{"compound": "bare W(110) surface", "system": "reaction Hf(NMe2)4 → C8H23HfN4* + H* (by C-H scission; Hf(NMe2)4 = tetrakis(dimethylamido)hafnium) at a full inhibitor layer of C6H6 (bound by C6H6 → C6H5* + ½ H2; 2.7 per nm²), 1.48 nm² supercell, gas pressure 10 Pa", "method": "transition-state theory on rev-vdW-DF2//r2SCAN+rVV10", "remark": "not checked against measurements; a product has no bond to the surface, and might desorb; assumes that the H is carried off; with estimated vibrations", "log10 of the net turnover frequency in s⁻¹ at 150 °C, neglecting competing reactions": -14.3, "log10 of the net turnover frequency in s⁻¹ at 250 °C, neglecting competing reactions": -12.8, "log10 of the net turnover frequency in s⁻¹ at 350 °C, neglecting competing reactions": -11.8}
{"compound": "amorphous SiO2 with 4.1 OH per nm²", "system": "reaction O-H* + AlMe2(OiPr) → O-AlMe2* + iPrOH (AlMe2(OiPr) = isopropoxodimethylaluminium) at a full inhibitor layer of acetic acid (bound by AcOH + OH* → C2H3O2* + H2O; 3.4 per nm²), less one molecule per cell,, 1.45 nm² cell, gas at 10 Pa", "method": "transition-state theory on optB88-vdW//r2SCAN+rVV10", "remark": "not checked against measurements; one patch of a glass that a learned potential made; the slab has a lower form; with estimated vibrations", "log10 of the net turnover frequency in s⁻¹ at 150 °C, neglecting competing reactions": 4.4, "log10 of the net turnover frequency in s⁻¹ at 250 °C, neglecting competing reactions": 4.3, "log10 of the net turnover frequency in s⁻¹ at 350 °C, neglecting competing reactions": 4.3}
{"compound": "bare (001) face of TiSi₂ in the C54 structure (Strukturbericht notation)", "system": "reaction MoCl5 → MoCl4* + Cl* at a full inhibitor layer of aniline (bound by aniline → C6H6N* + H*; 4.5 per nm²), 1.57 nm² supercell, gas pressure 10 Pa", "method": "transition-state theory on rev-vdW-DF2//r2SCAN+rVV10", "remark": "not checked against measurements; from a constrained structure, not a true saddle; its electronic state is in doubt; other bonds change too; the adsorbed precursor is ionized, so this holds only at about one per cell; the inhibitors move aside, over an unknown barrier; the product can fall back, so it assumes a further step that takes 1 s; the slab has a lower form; the top may be a constrained point on the way into the layer; with estimated vibrations", "log10 of the net turnover frequency in s⁻¹ at 250 °C, neglecting competing reactions": -18.4, "log10 of the net turnover frequency in s⁻¹ at 400 °C, neglecting competing reactions": -14.4, "log10 of the net turnover frequency in s⁻¹ at 550 °C, neglecting competing reactions": -13.0}
{"compound": "a-HfO₂ (6.7 OH/nm²)", "system": "reaction [C5H9O2]* + Hf(NMe2)4 → NMe2* + [C5H9O2]Hf(NMe2)3* (Hf(NMe2)4 = tetrakis(dimethylamido)hafnium) at a full inhibitor layer of pivalic acid (bound by tBuCOOH + OH* → C5H9O2* + H2O; 3.3 per nm²), 1.19 nm² supercell, gas pressure 10 Pa", "method": "transition-state theory on HSE06-D3(BJ)//r2SCAN+rVV10", "remark": "not checked against measurements; a chelated product may be lower; a higher saddle may lie on the way; a product has no bond to the surface, and might desorb; an unconfirmed saddle; one patch of a glass that a learned potential made; the product can fall back, so it assumes a further step that takes 1 s; with estimated vibrations", "log10 of the net turnover frequency in s⁻¹ at 150 °C, neglecting competing reactions": -25.9, "log10 of the net turnover frequency in s⁻¹ at 250 °C, neglecting competing reactions": -24.4, "log10 of the net turnover frequency in s⁻¹ at 350 °C, neglecting competing reactions": -23.8}
{"compound": "clean TiN (100) facet", "system": "reaction [C6H18NSi2]* + Ru(EtCp)2 → EtCp* + [C6H18NSi2]Ru(EtCp) (Ru(EtCp)2 = bis(ethylcyclopentadienyl)ruthenium) at a full inhibitor layer of hexamethyldisilazane (bound by SiMe3(NHSiMe3) → Si2C6H18N* + ½ H2; 1.7 per nm²), 1.78 nm² supercell, gas pressure 10 Pa", "method": "transition-state theory on r2SCAN+rVV10", "remark": "not checked against measurements; from a constrained structure, not a true saddle; its electronic state is in doubt; the final products' energy is unknown; with estimated vibrations", "log10 of the net turnover frequency in s⁻¹ at 150 °C, neglecting competing reactions": -64.2, "log10 of the net turnover frequency in s⁻¹ at 250 °C, neglecting competing reactions": -52.1, "log10 of the net turnover frequency in s⁻¹ at 350 °C, neglecting competing reactions": -43.8}
{"compound": "bare Ru(0001)", "system": "reaction Hf(NMe2)4 → Hf(NMe2)3* + NMe2* (Hf(NMe2)4 = tetrakis(dimethylamido)hafnium) at a full inhibitor layer of CF3COOH (bound by CF3COOH → C2O2F3* + ½ H2; 6.3 per nm²), 1.57 nm² cell, gas at 10 Pa", "method": "transition-state theory on optB88-vdW//r2SCAN+rVV10", "remark": "not checked against measurements; from a constrained structure, not a true saddle; its electronic state is in doubt; the adsorbed precursor is ionized, so this holds only at about one per cell; the final products' energy is unknown; the inhibitors move aside, over an unknown barrier; with estimated vibrations", "log10 of the net turnover frequency in s⁻¹ at 150 °C, neglecting competing reactions": -68.1, "log10 of the net turnover frequency in s⁻¹ at 250 °C, neglecting competing reactions": -56.4, "log10 of the net turnover frequency in s⁻¹ at 350 °C, neglecting competing reactions": -48.4}
{"compound": "a-Si₃N₄ with 4.3 NH₂/nm² and 4.3 NH/nm²", "system": "reaction [CHO2]* + Ru(EtCp)2 → EtCp* + [CHO2]Ru(EtCp) (Ru(EtCp)2 = bis(ethylcyclopentadienyl)ruthenium) at a full inhibitor layer of HCOOH (bound by HCOOH + NH2* → CHO2* + NH3; 4.3 per nm²), less one molecule per cell,, 1.16 nm² supercell, gas pressure 10 Pa", "method": "transition-state theory on optB88-vdW//r2SCAN+rVV10", "remark": "not checked against measurements; a higher saddle may lie on the way; crowded by its periodic images; from a constrained structure, not a true saddle; its edge-sharing tetrahedra may be unusually reactive; one patch of a glass that a learned potential made; the slab has a lower form; with estimated vibrations", "log10 of the net turnover frequency in s⁻¹ at 150 °C, neglecting competing reactions": -36.1, "log10 of the net turnover frequency in s⁻¹ at 250 °C, neglecting competing reactions": -29.3, "log10 of the net turnover frequency in s⁻¹ at 350 °C, neglecting competing reactions": -24.8}
{"compound": "a-Al₂O₃ (7.2 OH/nm²)", "system": "reaction MoF6 → MoF5* + F* at a full inhibitor layer of acetic acid (bound by AcOH + OH* → C2H3O2* + H2O; 5.4 per nm²), less one molecule per cell,, 1.11 nm² supercell, gas pressure 10 Pa", "method": "transition-state theory on HSE06-D3(BJ)//r2SCAN+rVV10", "remark": "not checked against measurements; one patch of a glass that a learned potential made; other bonds change too; the product can fall back, so it assumes a further step that takes 1 s; the reference layer relaxed to a lower form; the slab has a lower form; with estimated vibrations", "log10 of the net turnover frequency in s⁻¹ at 250 °C, neglecting competing reactions": -22.1, "log10 of the net turnover frequency in s⁻¹ at 400 °C, neglecting competing reactions": -20.0, "log10 of the net turnover frequency in s⁻¹ at 550 °C, neglecting competing reactions": -18.6}